## Ag$_{2}$NaBr$_{2}$I (P3m1)
PBEsol results
compression modulus: 34 GPa

## Mn$_{3}$W$_{2}$Si (P6$_{3}$/mmc), spins ferromagnetic
r2SCAN results
remark: doubtful: it includes the strain energy of another functional's geometry
formation energy from the elements: -0.13 eV per atom

## NbTaLi$_{2}$O$_{6}$ (R3)
vdW-DF-cx results
remark: doubtful
conduction-band effective mass: 1.21 m₀

## WMoTe4 (P-6m2)
rev-vdW-DF2 results
elastic tensor component C$_{33}$: 46.24 GPa
elastic tensor component C$_{44}$: 21.18 GPa
Hill-averaged Poisson ratio: 0.181

## SnMn$_{6}$GeC$_{2}$ (P4/mmm), -3% biaxial strain in the (001) plane
PBEsol results
volume per atom: 10.4 A^3/atom

## ordered Zn$_{0.25}$Cd$_{0.75}$S (Cm), +1% uniaxial strain along [001]
PBEsol results
a: 14.92 Å
length of lattice vector b: 4.001 Å
lattice parameter c: 7.060 Å
calculated density: 4.741 g/cm^3
mean nearest-neighbour distance: 2.423 Å
d$_{min}$(S–first shell): 2.345 Å

## TaHfC$_{2}$ (P4/mmm)
PBEsol results
formation energy from the elements: -0.85 eV per atom

## TiFeLiO$_{4}$ (C2)
PBE results
volume per atom: 10.3 A^3/atom

## Mo2SSe3, sheet
PBEsol results
remark: doubtful
ionization potential (IP): 5.33 eV

## Mg$_{2}$HgSeTe$_{2}$ (P3m1)
SevenNet-l3i5 (machine-learned potential) results
formation energy from the elements: -0.73 eV per atom

## CdZnF4 (Cmmm), -2% uniaxial strain along [100]
PBEsol results
mean high-frequency relative permittivity: 2.619
static refractive index n(0) averaged over directions: 1.618

## TiZr$_{2}$HfSe$_{8}$ (I$\bar{4}$2m)
PBE results
computed smallest valence-to-conduction band gap at the same k-point: 0.289 eV

## tetragonal BTO, +1% uniaxial strain along [100]
r2SCAN results
lattice parameter c: 4.065 Å
calculated density: 5.965 g/cm^3
mean nearest-neighbour distance: 2.099 Å
d$_{min}$(Ti–first shell): 1.847 Å
d$_{max}$ from Ti to its first coordination shell: 2.015 Å
average lateral strain: -0.363 %
measured: unstrained BaTiO3 (P4mm): density = 6.02 g/cm³ (300 K); unstrained BaTiO3 (tetragonal perovskite, P4mm): a = 3.992, c = 4.032 Å

## GaMo$_{4}$Te$_{8}$ (F$\bar{4}$3m), +2% biaxial strain in the (001) plane
PET-OMat-S (machine-learned potential) results
volume per atom: 26.1 A^3/atom

## ordered Mg$_{0.4}$Zn$_{0.6}$O (R$\bar{3}$m), at 3 GPa
LDA results
conduction-band effective mass: 0.29 m₀

## SeS2 (C2), at 4 GPa
revPBE+D3(BJ) results
remark: doubtful
conduction-band effective mass: 0.19 m₀

## boron nitride (Fmm2), -3% uniaxial strain along [010], other dimensions held
GFN1-xTB (tight binding) results
wavenumber of the lowest-lying optical phonon at the Brillouin zone centre (negative if imaginary): 633.2 cm^-1

## Ge$_{7}$C (P$\bar{4}$3m)
PBE+D2 results
remark: doubtful: it includes the strain energy of another functional's geometry
formation energy from the elements: 0.27 eV per atom

## chromium germanium telluride, nanosheet, +1.2% biaxial strain in its plane
PBEsol results
conduction band minimum below the vacuum level: 4.69 eV

## chalcopyrite copper gallium diselenide
PBE0 results
computed smallest valence-to-conduction band gap at the same k-point: 2.031 eV
measured: band gap = 1.68 eV (chalcopyrite)

## BP (Fm-3m)
PBE results
electronic density of states near the Fermi level (within about 0.2 eV): 0.376 states/eV per atom
average Fermi velocity: 10.99 10⁵ m/s
energy difference ΔE with respect to the wurtzite phase: 1054 meV/atom

## Zn$_{5}$SSe$_{3}$Te (Imm2), +0.8% biaxial strain in the (001) plane
PBE results
remark: without LO-TO splitting
highest optical phonon frequency at Γ: 273 cm^-1

## cubic rubidium germanium bromide
PBE results
compression modulus: 23 GPa

## ordered Sn$_{0.2}$Si$_{0.8}$C (R3m), +2.25% shear strain between [1-100] and [0001]
GFN1-xTB (tight binding) results
conduction-band effective mass: 0.67 m₀